crystal	symmetry	functional	height above the crystal of the lowest other structure that a search finds [meV per atom]
trigonal Pb3TlRb2F9	P3c1	a search for other structures (r2SCAN, from learned potentials' guesses)	-2